DFT results

Task: estimate the r²SCAN with HSE06 band edges result for the point defect Si_Be in wurtzite beryllium oxide (P63mc) (remark: an unsure finite-size correction; the host's gap may be too narrow).
Answer: transition level above valence band (+2/0) 6.50 eV and transition level below conduction band (+2/0) 3.06 eV

Q: What does HSE06 + transition-state theory with a kT/h prefactor give for an N dangling bond (backed by three Ga) near the interface of Al2O3 on GaN(0001) (1.1 Å into the GaN from interface 2, the N face, (000-1), of GaN against Al2O3, total charge +1, reaction: among the atoms of N-H + H on an anion, a step that breaks N-H and O-H and forms N-H, Al-O and O-H) (remark: one path at one site in one model; a more direct path may be much lower; not checked against measurements)?
A: The log10 of the zero-point-corrected reverse rate per second (at 125 °C) is -8.2 and the log10 of the zero-point-corrected reverse rate per second (at 400 °C) is 0.6.

Q: What does rev-vdW-DF2 give for solid C4H14N2Si2 (SMILES CN(C)N1[SiH2]CC[SiH2]1) (molecular crystal, space group P21/c, 4 formula units per primitive cell)?
A: The density is 1.180 g/cm³, the lattice constant along the unique axis is 8.507 Å and the lowest optical phonon wavenumber at Γ is 38 cm-1.

Q: What does LC-ωPBE-D3(BJ)/SMD//B3LYP-D4 give for the aqueous cleavage of the Si-C bond of Si(OH)3-CH2SiH3 (a cluster model of SiC or SiCO) by two HF (3 further explicit waters, etchant at 1 mol/L, its parts already together, an alternative to the lowest path found, dissociative path) (remark: this method missed its lab check; rough, as a constrained structure stands in for a saddle)?
A: The Gibbs energy barrier at 25 °C (largest rise from the reactants or any minimum reached first) is 165.3 kJ/mol.

Q: What does r2SCAN give for the point defect N_O in monoclinic HZO (Pc) (polar orthorhombic phase, Hf and Zr in alternate (001) planes, charge +3, at a 3-fold site of O, C1 symmetry, atom: the defect's N, with 2 O, 1 Zr and 2 Hf as neighbours) (remark: the structure may be metastable in r2SCAN)?
A: The on-site force constant (stiffest axis, with all other atoms held) is 32.9 eV/Å², the on-site force constant (middle axis, with all other atoms held) is 24.9 eV/Å² and the on-site force constant (softest axis, with all other atoms held) is 11.6 eV/Å².

Q: What does PBEsol ΔSCF on r²SCAN+rVV10 geometries give for a surface O atom (bonded to H and 2 Hf; donating an H bond to O; 2.6 Å below the surface's top heavy atom) of a-HfO2 (6.7 OH/nm²) (remark: its lab check passed, but had no case like this; one small patch, and a learned potential made the glass)?
A: The core-level O 1s binding energy (from the vacuum level, calibrated to one measured line) is 535.43 eV and the core-level O 1s binding-energy shift (relative to the substrate's own line) is 0.92 eV.

Task: estimate the r²SCAN+rVV10 result for Ti single atom on pristine InSe monolayer, free-standing (where it lands) (remark: the spin state depends on the k-mesh).
Answer: Hirshfeld moment of Ti 2.56 μB and net spin moment 4 μB

Q: What does transition-state theory on r²SCAN+rVV10 give for bis(ethylcyclopentadienyl)ruthenium adsorbed on a full inhibitor layer of 1,2-ethanedithiol (bound by ethanedithiol → C2H5S2* + ½ H2; 3.2 per nm²) on clean (0001) facet of Ru (1.57 nm² cell) (remark: not checked against measurements; with estimated vibrations)?
A: The Arrhenius activation energy of molecular desorption (250 °C) is 0.68 eV, the log10 of the prefactor of molecular desorption in s⁻¹ (250 °C) is 18.2, the log10 of the rate constant of molecular desorption in s⁻¹ (150 °C) is 10.1, the log10 of the rate constant of molecular desorption in s⁻¹ (250 °C) is 11.7 and the log10 of the rate constant of molecular desorption in s⁻¹ (350 °C) is 12.7.

Q: What does r²SCAN+rVV10 give for a ferroelectric o-phase (Pca21) Hf0.5Zr0.5O2 (111) layer between two grounded Ru (0001) contacts (6 cation planes thick, ordered alloy, hcp Ru strained to fit the film, abrupt single-domain model, polarization counted from cubic fluorite, polarized from bottom to top, with one added H atom just above cation plane 4 from the bottom (by its place in the cubic fluorite), one per 45 Å², neutral cell, planes counted from the interface that the polarization points away from) (remark: not checked against measurements)?
A: The out-of-plane polar cation-anion offset in cation plane 1 is 0.13 Å, the out-of-plane polar cation-anion offset in cation plane 2 is 0.16 Å, the out-of-plane polar cation-anion offset in cation plane 3 is 0.15 Å, the out-of-plane polar cation-anion offset in cation plane 4 is 0.15 Å, the out-of-plane polar cation-anion offset in cation plane 5 is 0.27 Å and the out-of-plane polar cation-anion offset in cation plane 6 is 0.33 Å.

Task: estimate the scalar-relativistic CCSD(T) result for an isolated pair of neutral Ca and Rb atoms (lowest electronic state found, relative to the separate atoms) (remark: not checked against measurements).
Answer: interaction energy (0.9 Å apart) 214.3 eV, interaction energy (1 Å apart) 144.0 eV, interaction energy (1.1 Å apart) 100.6 eV, interaction energy (1.2 Å apart) 71.57 eV, interaction energy (1.3 Å apart) 51.22 eV and interaction energy (1.4 Å apart) 37.23 eV

Task: estimate the r2SCAN result for an O atom (bonded to 2 In, 1 Ga and 1 Zn; 3.37 Å from the defect) at an O vacancy (charge 0; the missing O was bonded to 4 In; nearest metals In at 1.9 Å, In at 2.2 Å, In at 2.6 Å, In at 2.7 Å and Zn at 3.2 Å) in amorphous In-Ga-Zn-O (In:Ga:Zn = 2:1:1) (remark: such values missed their lab check; a learned potential made the glass).
Answer: quadrupole coupling C_Q of ¹⁷O 2.73 MHz and field-gradient asymmetry η 0.54

Q: What does harmonic transition-state theory on rev-vdW-DF2 give for the reaction CH3C(CH)NH2* → CH3C(C)NH2* + H* on Rh(111) (remark: this method missed its lab check on barriers)?
A: The log10 of the forward rate constant in s⁻¹ (200 °C) is 9.9, the log10 of the forward rate constant in s⁻¹ (300 °C) is 10.4, the log10 of the forward rate constant in s⁻¹ (400 °C) is 10.9 and the log10 of the backward rate constant in s⁻¹ (300 °C, per site at unit coverages) is 8.1.

Q: What does binary-encounter-Bethe (BEB) theory on Hartree-Fock orbitals with an ωB97M-V threshold give for gaseous α-terpinene (name: 1-isopropyl-4-methyl-1,3-cyclohexadiene)?
A: The peak total electron-impact ionization cross section is 24.1 Å².

Task: estimate the ωB97M-V//ωB97X-D3(BJ) result for the gas-phase dissociative electron attachment e⁻ + CoCp(CNMe) → Co(CNMe)⁻ + Cp (CNMe: methyl isocyanide) (remark: not checked against measurements; the double hybrid and the other functionals disagree; a ground state's spin is unsure; spin-contaminated).
Answer: thermochemical threshold energy at 0 K 3.50 eV

Q: What does ωB97M-V/SMD//B3LYP-D4 give for the first intermediate in the aqueous cleavage of the Si-N bond of SiF3-N(SiH3)2 (a cluster model of silicon nitride) by water (3 further explicit waters, in pure water, associative path; at this point: adduct)?
A: The Si-N Wiberg bond order (bond to the leaving group) is 0.72, the intrinsic atomic orbital charge on the central Si is 1.96 e, the intrinsic atomic orbital charge on the leaving N is -1.34 e and the Si-O Wiberg bond order (new bond) is 0.66.

Q: What does LDA give for zinc blende Zn0.67Mg0.33O with uncompensated vacancies on 2.08% of the O sites (stress-free, one quasi-random Zn32Mg16O47 cell) (remark: not checked against measurements)?
A: The lattice constant a is 4.482 Å.

When La (Fm-3m) is measured, a = 5.3 Å (fcc, phase stable above 310 C).
Q: What does r2SCAN give for fcc lanthanum (remark: the structure isn't fully relaxed; the lattice has imaginary phonons at 295 K in one or more functionals)?
A: The lattice constant a is 5.291 Å.

Task: estimate the ωB97M-V/SMD//B3LYP-D4 result for nucleophilic attack by F⁻(aq) on the SiON model cluster Si(NHSiH3)2(OH)-OSiH3 with rupture of the Si–O bond (3 further explicit waters, etchant at 1 mol/L, associative path) (remark: this method missed its lab check).
Answer: Gibbs energy of the reactant complex relative to the separated reactants (25 °C) 25.5 kJ/mol, Gibbs energy of the first transition state relative to the separated reactants (Si-F forms, 25 °C) 41.2 kJ/mol, Gibbs energy of the intermediate relative to the separated reactants (adduct, 25 °C) 19.9 kJ/mol, Gibbs energy of the second transition state relative to the separated reactants (Si-O breaks, 25 °C) 68.7 kJ/mol and Gibbs energy of the product complex relative to the separated reactants (25 °C) 39.7 kJ/mol

Q: What does HSE06 give for Si substituting for C close to the interface of SiO2 with the polar 4H-SiC surfaces (3.0 Å into the 4H-SiC from interface 2, the C face, (000-1), of 4H-SiC against SiO2, at a site bonded to 4 Si) (remark: one site in one model; one charge is only metastable; includes a wider rearrangement of the stack; this method missed its lab check; includes rebonding)?
A: The vertical level above valence band of 4H-SiC (charge +2 to +1) is 1.61 eV, the relaxation energy after the vertical transition (charge +2 to +1) is 1.71 eV and the mass-weighted displacement ΔQ between the charge states (+2/+1) is 12.1 amu^½ Å.

Task: estimate the PBE0-D3(BJ)//ωB97X-D3(BJ) result for the gas-phase dissociation SiF(OMe) → SiF + OCH3 (remark: not checked against measurements).
Answer: bond dissociation energy at 0 K 4.73 eV

Q: What does a collision-limit estimate on PBE0-D3(BJ) give for the gas-phase reaction TaF4(NHtBu) → TaF4 + NHtBu (remark: not checked against measurements)?
A: The log10 of an upper bound on the high-pressure rate constant in s⁻¹ (200 °C) is -21.2, the log10 of an upper bound on the high-pressure rate constant in s⁻¹ (300 °C) is -14.0 and the log10 of an upper bound on the high-pressure rate constant in s⁻¹ (400 °C) is -8.9.

Task: estimate the rev-vdW-DF2 result for adsorbed Mo(CO)6 on a bare β-Mo2N (001) surface (coverage 0.69 per nm², intact) (remark: the surface is metastable, as it has a lower form; at best metastable, as a reacted form is lower in r2SCAN+rVV10).
Answer: shortest bond from adsorbate Mo to surface Mo 2.88 Å

Q: What does transition-state theory on r²SCAN+rVV10 give for the reaction BH2* → BH* + H* (decomposition of an adsorbed fragment; the group's H moves to a surface Si atom that is three or more bonds from its site, and its B atom bonds to a surface Si atom that is two bonds from its site) at the two atoms of one dimer (Si-BH2 and Si-H) on otherwise bare Si(001)-(2×1) (2.36 nm² cell) (remark: this method missed its lab check on barriers; a bare dimer is flat rather than buckled in some state; a spin crossing wasn't calculated; a structure isn't fully relaxed; its electronic state is in doubt; the surface rearranged as it relaxed)?
A: The log10 of the rate constant of crossing the barrier in s⁻¹ (400 °C) is 1.0, the log10 of the rate constant of crossing the barrier in s⁻¹ (600 °C) is 3.9, the log10 of the rate constant of crossing the barrier in s⁻¹ (800 °C) is 5.7 and the log10 of the rate constant of crossing the barrier in s⁻¹ (1000 °C) is 7.0.

Task: estimate the r²SCAN molecular dynamics result for one impact of a neutral 15 eV Ar atom on Cu(111) without adsorbates (incident along the normal, aimed at a point 0.1 Å from the middle of the widest gap between the top atoms, on a line that passes 1.36 Å from Cu at the top and 1.47 Å from Cu at the top, slab at 0 K) (remark: one trajectory, not a mean).
Answer: greatest depth of the Ar (below the host's highest atom, negative above it) -0.67 Å, closest approach of the projectile to any Cu atom 1.74 Å and greatest recoil energy of any of the slab's Cu atoms 3.07 eV